Computed values

We ran r2SCAN+D3(BJ) on a sheet of Ni5AsTe2 [I4/mmm] (1 layer) and found that its enthalpy of formation is -0.1 eV atom⁻¹.
We ran DFT-PBEsol on a (001) slab of monoclinic AlIn2 [No. 15] (11.1 Å slab) (remark: doubtful) and found that its DOS within ~0.2 eV of EF is 0.476 states/eV per atom.
We ran DFT-HSE06 on a 2D slab of trigonal PbClI [No. 156] (4L) and found that its computed direct band gap is 3.304 eV.
When orthorhombic InZn11Ru2 [No. 51] (intermediate defect pair) is calculated with optB88-vdW, the DOS within ~0.4 eV of EF is 0.378 states/eV per atom.
We ran DFT-r2SCAN on rubidium substituting for cesium in orthorhombic HfLi2Cs2Se4 [No. 21] (1/8 substitution) and found that its computed largest gap near EF is 3.058 eV and its computed E_gap (HOMO-LUMO) is 3.058 eV.
When lead substituting for bismuth (site 2 of 2) in rhombohedral HfBi2SrO6 [No. 146] (1/6 substitution) is calculated with DFT-r2SCAN, the net spin magnetic moment per cell is 1 Bohr magnetons and the highest spin moment of any atom is 0.169 Bohr magnetons.
When a neutral cobalt vacancy in tetragonal Cu4Ni3Co [No. 99] (pure-element reservoirs, 32-atom supercell) is calculated with MACE-MPA-0 (machine-learned potential), the formation energy E_f is 1.2 eV.
We ran DFT-PBEsol on tetragonal Al5Ti2 [No. 139] and found that its DOS within ~0.4 eV of EF is 0.684 states/eV per atom.
We ran DFT-HSE06 on a neutral O vacancy (6-fold site) in Cs2ZrO3 [Cmcm] (36-atom cell) and found that its computed largest gap near EF is 3.734 eV and its computed E_gap (HOMO-LUMO) is 1.737 eV.
We ran DFT (LDA) on a 2D slab of 1T-HfTe2 (3L) and found that its computed VBM–CBM gap is 0.0 eV.
We ran DFT-r2SCAN on a 2D slab of sudovikovite (PtSe2) (1-layer slab) and found that its electron affinity (EA) is 4.4 eV.
We ran DFT-PBEsol on the (110) surface of CaY2Ru [P4/mmm] (7.2 Å film) and found that its computed VBM–CBM gap is 0.0 eV.